Simulation summary

formula	system	theory	remark	result
a-Al<sub>2</sub>O<sub>3</sub> (7.2 OH/nm²)	C atom (bonded to 3 H and Si; one of 3 alike) of intact adsorbed SiMe3(OH), coverage 0.90 per nm²	r2SCAN ΔSCF on r2SCAN+rVV10 geometries	not checked against measurements; one small patch, and a learned potential made the glass; the surface is metastable, as it has a lower form	core-level C 1s binding-energy shift (relative to C bonded to 3 H and Si in gaseous SiMe3(OH)) 0.23 eV; initial-state part of the C 1s shift (relative to C bonded to 3 H and Si in gaseous SiMe3(OH)) 1.10 eV; final-state (screening) part of the C 1s shift (relative to C bonded to 3 H and Si in gaseous SiMe3(OH)) -0.87 eV
low-cristobalite SiO<sub>2</sub> (101) facet terminated by single silanols at 4.9/nm²	C atom (in C7H13N2Zr; bonded to 3 H and N; one of 2 alike) of the adsorbed product of the step O-Zr(C5H5)(NMe2)2* + NH3 → O-Zr(C5H5)(NH2)(NMe2)* + HNMe2 (earlier: ZrCp(NMe2)3 binds at O-H and loses NMe2 as HNMe2), coverage 0.61 per nm²	r2SCAN ΔSCF on r2SCAN+rVV10 geometries	not checked against measurements; the product may have lower forms	C 1s core-level shift relative to C bonded to 3 H and N in gas-phase ZrCp(NMe2)3 0.40 eV; initial-state part of the C 1s shift (relative to C bonded to 3 H and N in gaseous ZrCp(NMe2)3) 0.80 eV; final-state (screening) part of the C 1s shift (relative to C bonded to 3 H and N in gaseous ZrCp(NMe2)3) -0.40 eV
a-HfO<sub>2</sub> (6.7 OH/nm²)	C atom (bonded to 3 C) of intact adsorbed benzaldehyde, coverage 0.84 per nm²	HSE06 ΔSCF on r2SCAN+rVV10 geometries	not checked against measurements; one small patch, and a learned potential made the glass	core-level C 1s binding-energy shift (relative to C bonded to 3 C in gaseous benzaldehyde) -0.60 eV
bare Si(100) p(2×2) surface with tilted dimers	C atom (bonded to H and 2 C, and to Si of the surface; one of 2 alike) of intact adsorbed aniline, coverage 0.85 per nm²	HSE06 ΔSCF on r2SCAN+rVV10 geometries	not checked against measurements	core-level C 1s binding-energy shift (relative to C bonded to H and 2 C in gaseous aniline, 1.39 and 1.39 Å from its heavy neighbours) -0.36 eV
pristine Ru(0001)	C atom (in C3NiO3; bonded to O and Ni, and to Ru of the surface; one of 2 alike) of the adsorbed product of the step Ni(CO)4 → Ni(CO)3* + CO*, coverage 0.99 per nm²	r2SCAN ΔSCF on r2SCAN+rVV10 geometries	not checked against measurements; the product may have lower forms	ΔBE(C 1s) vs. C bonded to O and Ni in Ni(CO)<sub>4</sub>(g), bare-surface work function added -3.35 eV; initial-state part of the C 1s shift (relative to C bonded to O and Ni in gaseous Ni(CO)4, after adding the adsorbate-free surface's work function) -0.07 eV; final-state (screening) part of the C 1s shift (relative to C bonded to O and Ni in gaseous Ni(CO)4, after adding the adsorbate-free surface's work function) -3.28 eV
p(2×2)-O/Ir(111) (0.25 ML, fcc hollow)	C atom (in CO; bonded to O, and to O of the surface) of reacted dicobalt hexacarbonyl tert-butylacetylene (split into C10H10Co2O4 (on Ir), CO (on Ir and O) and CO2 (with O from the slab, with no bond to the surface)), coverage 0.98 per nm²	r2SCAN ΔSCF on r2SCAN+rVV10 geometries	not checked against measurements; other products may be lower	core-level C 1s binding-energy shift (relative to C bonded to O and Co in gaseous CCTBA, after adding the adsorbate-free surface's work function) 1.35 eV; initial-state part of the C 1s shift (relative to C bonded to O and Co in gaseous CCTBA, after adding the adsorbate-free surface's work function) 1.37 eV; final-state (screening) part of the C 1s shift (relative to C bonded to O and Co in gaseous CCTBA, after adding the adsorbate-free surface's work function) -0.02 eV
bare Mo(110)	C atom (in C4F4; bonded to F and 2 C, and to Mo of the surface) of reacted hexafluorobutadiene (split into C4F4 (on Mo) and 2 × F (on Mo)), coverage 0.89 per nm²	RPBE ΔSCF on r2SCAN+rVV10 geometries	not checked against measurements; other products may be lower	core-level C 1s binding-energy shift (relative to C bonded to 2 C and F in gaseous C4F6, after adding the adsorbate-free surface's work function) -3.26 eV